## cubic nickel disilicide (Fm-3m), (111) surface plane, t_film = 12.6 Å
SevenNet-0 (machine-learned potential) results
γ_surf: 0.76 J m⁻²

## SrAlSnH (P3m1), (11-20) surface, 8.9 Å film
LDA results
remark: doubtful: it includes the strain energy of another functional's geometry
γ_surf: 0.92 J m⁻²

## rhombohedral InAuSb2 (R3m), (11-20) surface plane, t_film = 9.0 Å
PET-MAD-S 1.6 (machine-learned potential) results
γ_surf: 0.39 J m⁻²

## CrB-type vanadium monoboride, (001) surface plane, t_film = 5.9 Å
MACE-MPA-0 (machine-learned potential) results
γ_surf: 3.77 J m⁻²

## Ti3CuAl2 (P2/m), (001) surface, 13.6 Å film
LDA results
remark: doubtful: it includes the strain energy of another functional's geometry
γ_surf: 2.03 J m⁻²

## copper, (111) surface plane, t_film = 4.1 Å
PBEsol results
γ_surf: 1.59 J m⁻²
observed: Cu (Fm-3m): mean surface energy 1.65 J/m²

## TiSnO4 (Cmmm), (100) surface, 10.0 Å film
rev-vdW-DF2 results
remark: doubtful: it includes the strain energy of another functional's geometry
γ_surf: 1.33 J m⁻²

## tetragonal LaFeSi (P4/nmm), (100) surface plane, t_film = 8.1 Å
PBE results
remark: doubtful: it includes the strain energy of another functional's geometry
γ_surf: 1.46 J m⁻²

## Ca2SnGe (Amm2), (010) surface, 7.1 Å film
optB88-vdW results
remark: doubtful: it includes the strain energy of another functional's geometry
γ_surf: 1.05 J m⁻²

## tetragonal RuNi (P4/mmm), (110) surface plane, t_film = 9.1 Å
LDA results
remark: doubtful: it includes the strain energy of another functional's geometry
γ_surf: 3.11 J m⁻²

## rhombohedral ordered Hg0.8Zn0.2Se (R3m), (11-20) surface plane, t_film = 8.5 Å
PBE results
remark: doubtful: it includes the strain energy of another functional's geometry
γ_surf: 0.10 J m⁻²

## monoclinic TiVGe2Si2 (C2), (100) surface plane, t_film = 8.3 Å
LDA results
remark: doubtful: it includes the strain energy of another functional's geometry
γ_surf: 1.88 J m⁻²

## AlNbO4 (Pbcn), (010) surface, 11.3 Å film
PBEsol results
γ_surf: 1.15 J m⁻²

## orthorhombic Mo4Ag (Fmmm), (010) surface plane, t_film = 6.6 Å
LDA results
remark: doubtful: it includes the strain energy of another functional's geometry
γ_surf: 2.79 J m⁻²

## monoclinic GeSiN2O (Cc), (010) surface plane, t_film = 11.2 Å
PBE+D3(BJ) results
remark: doubtful: it includes the strain energy of another functional's geometry
γ_surf: 1.96 J m⁻²

## millerite (NiS) (R3m), (11-20) surface, 9.4 Å film
r2SCAN results
remark: doubtful: it includes the strain energy of another functional's geometry
γ_surf: 0.68 J m⁻²